Simulation summary

YScO4 (space group Cm, #8), -1% isotropic strain within the (001) plane
functional: DFT-HSE06
longest center-to-vertex distance in the O coordination polyhedron: 2.300 angstrom
strain component in the direction normal to (001): 0.997 %

beta-Al2TiO5, ε_[001] = -1%, uniaxial
functional: DFT-r2SCAN
longest center-to-vertex distance in the O coordination polyhedron: 2.122 angstrom
average Poisson strain: 0.254 %

Zr2N2O (space group C2/m, #12), +2% isotropic strain within the (100) plane
functional: DFT-r2SCAN
longest center-to-vertex distance in the O coordination polyhedron: 2.449 angstrom
strain component in the direction normal to (100): -2.285 %

SrTi3O7 (space group P21/m), -1% uniaxial strain along [100]
functional: DFT-r2SCAN
longest center-to-vertex distance in the O coordination polyhedron: 2.302 angstrom
average Poisson strain: 0.283 %

β-Li3TaO4, ε_[001] = -1%, uniaxial
functional: DFT-HSE06
longest center-to-vertex distance in the O coordination polyhedron: 2.208 angstrom
average Poisson strain: 0.304 %

C6H8N2O2 (space group P21/c, #14), +1% isotropic strain within the (010) plane
functional: HSE06+D3
longest center-to-vertex distance in the O coordination polyhedron: 1.286 angstrom
strain component in the direction normal to (010): -0.343 %

C5H6IN3O2 (space group P212121, #19), external pressure of 0.5 GPa
functional: r2SCAN+D3(BJ)
longest center-to-vertex distance in the O coordination polyhedron: 1.230 angstrom
dilatation ΔV/V: -3.634 %

C4H8N10O8 (space group P-1, #2), external pressure of 3 GPa
functional: r2SCAN+D3(BJ)
longest center-to-vertex distance in the O coordination polyhedron: 1.345 angstrom
dilatation ΔV/V: -10.52 %

C18H10Cl2O2S2 (space group P-1, #2), external pressure of 2 GPa
functional: r2SCAN+D3(BJ)
longest center-to-vertex distance in the O coordination polyhedron: 1.225 angstrom
dilatation ΔV/V: -9.823 %

CuZn2P2O8 (space group P-1, #2), -2.4% isotropic strain within the (100) plane
functional: DFT-HSE06
longest center-to-vertex distance in the O coordination polyhedron: 1.551 angstrom
strain component in the direction normal to (100): 1.603 %

Magnéli phase Ti9O17, -2% isotropic strain within the (010) plane
functional: DFT-r2SCAN
longest center-to-vertex distance in the O coordination polyhedron: 2.149 angstrom
strain component in the direction normal to (010): 1.486 %

Sr2Ta2O7 (space group Cmc21), +1.5% uniaxial strain along [010]
functional: DFT-r2SCAN
longest center-to-vertex distance in the O coordination polyhedron: 2.168 angstrom
average Poisson strain: -0.253 %

La2AgAuO4 (space group P-1)
functional: DFT-HSE06
longest center-to-vertex distance in the O coordination polyhedron: 2.442 angstrom

Ti3VO8 (space group Immm, #71), +0.75% isotropic strain within the (100) plane
functional: DFT-r2SCAN
longest center-to-vertex distance in the O coordination polyhedron: 1.982 angstrom
strain component in the direction normal to (100): -0.547 %

C22H18N4O6S2 (space group P21/c, #14), ε_[100] = +1.5%, uniaxial
functional: HSE06+D3
longest center-to-vertex distance in the O coordination polyhedron: 1.228 angstrom

Ag3InP2O8 (space group C2/m), +1.5% biaxial strain in the (001) plane
functional: DFT-HSE06
longest center-to-vertex distance in the O coordination polyhedron: 1.553 angstrom
strain component in the direction normal to (001): -2.305 %